r2SCAN (VASP) predicts that Sb_Ga at the (111) CTB in gallium(III) arsenide (GaAs) (F-43m) (rotational twin, charge state 0) has a relaxation volume Ω_rel in the bulk-like region distant from the fault of 21.3 Å3.

HSE06 hybrid DFT predicts that As at the Ga position (AsGa) in monoclinic gallia (lowest-energy structure taken separately for each charge) (remark: not checked against measurements) has a relaxation volume of the defect with charge +2, electron chemical potential at the VBM of 1.3 Å3, a ΔV_rel (q = +2, E_F = E_C) of 16.1 Å3, a sensitivity of the defect formation energy to biaxial tensile strain in the (001) plane, charge state +2, electron chemical potential at the VBM of -24 meV/% and a dE_f/dε (uniaxial stress ∥ [100], tensile ε > 0, q = +2, E_F = E_VBM) of -16 meV/%.